Ga2O3 in the amorphous phase, O atom (bonded to 3 Ga; 2.83 Å from the defect) at an O vacancy holding one H (charge +1; as H on metal; the missing O was bonded to 3 Ga; nearest metals Ga at 1.8 Å, Ga at 2.2 Å, Ga at 2.3 Å, Ga at 3.1 Å and Ga at 3.6 Å) by r2SCAN meta-GGA (remark: such values missed their lab check; a learned potential made the glass) → ¹⁷O C_Q 5.23 MHz, EFG asymmetry parameter η 0.65
a shorted capacitor of polar (Pca21) ZrO2 (111) between Ru(0001) electrodes, 6 cation planes thick, hcp Ru strained to fit the film, abrupt single-domain model, polarization counted from cubic fluorite, with 1/2 O added for each outermost cation at its top interface, polarized toward the top interface by TASK on r²SCAN+rVV10 geometries (remark: not checked against measurements) → E_⊥ in the film (normal to the film plane, negative if opposing P) 4.0 MV/cm
Si-doped InSb (F-43m, 4.5×10²⁰ cm⁻³, 3.12% of In sites substituted), periodic array of neutral dopants, at the undoped r2SCAN+rVV10 lattice, no spin-orbit coupling by HSE06 on r²SCAN geometries (remark: not checked against measurements) → number of free electrons donated by each dopant atom 1, calculated forbidden energy gap of the dopant-free host 0.317 eV
clean (-111)-oriented slab of monoclinic ZrO2, reaction Zr(SCH3)* + CH3SH(g) → Zr(SCH3)2* + H* (on O) at a top Zr atom (originally bonded to 6 O), 1.33 nm² cell by ωB97M-V//r²SCAN+rVV10 (remark: not checked against measurements; a state may be metastable) → ΔE of ligand uptake -1.39 eV
WC (tungsten carbide) [P-6m2], platinum diffusion via vacancies, on C's site, paired with a vacancy of C by r2SCAN meta-GGA → QTAIM charge of Pt in the ground-state configuration -0.87 e, magnetic moment of Pt in the lowest-energy state 0 μ_B, relaxation volume in the lowest-energy state 13.2 Å^3, minimum Pt-W distance in the ground state 2.40 Å, minimum Pt-C distance in the ground state 2.45 Å
Sb2Te3 (antimony(III) telluride), PKA on the Sb sublattice, tetradymite structure, bonded to 6 Te, 140-atom cell at 0 K, at r2SCAN+rVV10's lattice, kicked about 3° off [11-20], 43° from pointing at a bonded neighbour, on a line that passes 0.2 Å from the Sb atom 4.3 Å ahead, one trajectory after a recoil of 7.57 eV by r²SCAN molecular dynamics → displacement of the primary knock-on atom from its lattice site at 79.7 fs 1.80 Å, displacement of the primary knock-on atom from its lattice site at 115.28 fs 1.99 Å, displacement of the primary knock-on atom from its lattice site at 175.28 fs 2.20 Å, displacement of the primary knock-on atom from its lattice site at 257.78 fs 2.42 Å, displacement of the primary knock-on atom from its lattice site at 385.28 fs 2.34 Å, displacement of the primary knock-on atom from its lattice site at 572.78 fs 2.60 Å
amorphous multicomponent oxide with In, Ga and Zn cations in a mole ratio of 1:1:4, Zn atom (bonded to 4 O; 2.46 Å from the defect) at an O vacancy holding one H (charge -1; as H on metal; the missing O was bonded to 1 Ga and 2 Zn; nearest metals Zn at 1.4 Å, Ga at 1.8 Å, Zn at 2.0 Å, Zn at 3.4 Å and In at 3.6 Å) by HSE06 on r²SCAN geometries (remark: such values missed their lab check; a learned potential made the glass; it may ionize in a larger cell; metals trap two of the electrons, and in HSE06 such forms are almost never as stable as charge +1) → ⁶⁷Zn NQCC (C_Q) -15.1 MHz
amorphous In-Zn oxide (In:Zn = 1:2), Zn atom (bonded to 4 O; 2.53 Å from the defect) at an O vacancy (charge +2; the missing O was bonded to 2 In and 2 Zn; nearest metals In at 2.4 Å, In at 2.4 Å, Zn at 2.5 Å, Zn at 2.5 Å and Zn at 2.8 Å) by r2SCAN meta-GGA (remark: not checked against measurements; a learned potential made the glass; includes a lasting rearrangement of the glass; without the cell's charged background, about 0.2 eV higher per unit of positive charge; with the core hole its sign may differ) → initial-state chemical shift of the Zn 1s binding energy from its mean in the defect-free film -0.12 eV, change in the atom's initial-state Zn 1s binding energy on introducing the defect -0.21 eV
cubic boron arsenide, interstitial tungsten atom, neutral, 1e20 defects/cm³ by PBEsol (partly with r²SCAN force constants) + T-matrix and Boltzmann transport (remark: the same calculation in r2SCAN missed its lab check; from a small supercell, whose images affect the defect strongly; the force constants are rough) → κ_L at 200 K 98.7 W/(m·K), κ_L at 400 K 62.9 W/(m·K), κ_L at 600 K 50.4 W/(m·K)
amorphous multicomponent oxide with In, Ga and Zn cations in a mole ratio of 2:3:1, O atom (bonded to 2 In, 1 Ga and 1 Zn at 1.89 to 2.27 Å), defect-free, quenched sample 6 by HSE06 on r²SCAN geometries (remark: such values missed their lab check; a learned potential made the glass) → ¹⁷O C_Q -3.25 MHz
ZrN (zirconium nitride) [Fm-3m], in shear on (001) along [100], other stresses relaxed by r2SCAN meta-GGA → interatomic distance of the most elongated Zr-N neighbor pair at 0% applied shear strain 2.293 Å, interatomic distance of the most elongated Zr-N neighbor pair at 1.4% applied shear strain 2.293 Å, interatomic distance of the most elongated Zr-N neighbor pair at 3.5% applied shear strain 2.294 Å, interatomic distance of the most elongated Zr-N neighbor pair at 7% applied shear strain 2.300 Å, interatomic distance of the most elongated Zr-N neighbor pair at 10.5% applied shear strain 2.311 Å, interatomic distance of the most elongated Zr-N neighbor pair at 14% applied shear strain 2.327 Å
hydroxylated α-cristobalite SiO2(101) (single silanols, 4.9 OH/nm²), band of the O-H stretch of OH bonded to Hf and Si (one mode per cell) at the reacting site before the step Hf-O-H* + ZnEt2 → Hf-O-ZnEt* + C2H6 (earlier: HfCl4 binds at O-H and loses Cl as HCl, then H2O replaces the grafted group's Cl with OH, releasing HCl (three times)), 1.6 nm² cell by rev-vdW-DF2 → average length of the stretching bonds 0.979 Å
monoclinic (P21/c) ZrO2 with Ge on 6.25% of the cation sites and Ti on 6.25% of the cation sites, stress-free, one quasi-random Zr28Ge2Ti2O64 cell by HSE06 hybrid DFT → mean strain-clamped static permittivity, electronic plus ionic 22.2, smallest principal static relative permittivity, strain-clamped 18.3, intermediate principal static dielectric constant at constant strain 23.9, largest eigenvalue of the static dielectric tensor at fixed strain 24.4
a single Mo adatom on Al(111) with Mg in a quarter of its top layer by GGA-PBEsol (remark: the same calculation in r2SCAN+rVV10 missed its lab check on metal adatoms; the adatom is metastable, as it's lower once it enters or rearranges the surface; functionals disagree on its spin; the added element's arrangement is assumed) → energy change on adsorbing an isolated atom on the surface (negative if bound) -4.001 eV
H-terminated Si(111) (initially one H per surface Si) with 2.6 H atoms per nm² replaced by Br, recoil ejection of SiBr from the surface, kick along the outward normal to the group SiBr as a whole, which has 3 Si-Si bonds to the surface and whose Si lies 2.25 Å below the highest atom, 1.15 nm² cell at 0 K, one trajectory after a recoil of 18.73 eV by r²SCAN molecular dynamics → F_restoring on SiBr at t = 9.1 fs 3.33 eV/Å, F_restoring on SiBr at t = 18.58 fs 4.77 eV/Å, F_restoring on SiBr at t = 28.37 fs 4.00 eV/Å, F_restoring on SiBr at t = 38.53 fs 2.50 eV/Å, F_restoring on SiBr at t = 50.91 fs 1.99 eV/Å, F_restoring on SiBr at t = 62.08 fs 1.88 eV/Å
amorphous HfO2 between TiN(001) electrodes, interstitial N (2.2 Å into the amorphous HfO2 from the electrode's outer plane; nearest its centre are N at 0.0 Å, Hf at 2.1 Å and Ti at 2.1 Å) in a stack by PBEsol on r²SCAN geometries (remark: atoms' shifts narrowly missed their lab check; one small model of the interface; the stack has a lower, rebuilt form; includes a wider rearrangement of the stack) → defect-induced Hf 4f XPS binding energy shift in the initial-state approximation for the one atom of the lower-valued of 2 types located 2.1 Å from the center of the defect -0.54 eV, mean initial-state Hf 4f core-level shift (CLS) in binding energy due to the defect for 2 atoms at 2.1 Å from its centre (higher in value of 2 inequivalent sets there) -0.46 eV, defect-induced initial-state Ti 2p core-level shift for one atom 2.1 Å from the defect center 0.13 eV, defect-induced initial-state O 1s core-level shift for one atom 2.7 Å from the defect center -0.32 eV, defect-induced O 1s XPS binding energy shift in the initial-state approximation for the one atom of the lower-valued of 2 types located 2.8 Å from the center of the defect -0.62 eV, defect-induced ΔE_B(O 1s) (initial state, one atom 2.8 Å from the defect center, higher of 2 distinct values there) -0.32 eV